First-principles data

(100)-oriented V12SnMg5O36 surface (#12)
functional: r2SCAN
ionization energy: 5.75 eV

(101)-oriented LiBiZnO6S surface (#62)
functional: PBEsol
ionization energy: 6.09 eV

(120)-oriented GaBeZnCuS4 surface (#17)
functional: r2SCAN+rVV10
ionization energy: 5.49 eV

CsBiTe2 (C2/c), (110) surface
functional: r2SCAN+rVV10
ionization energy: 3.93 eV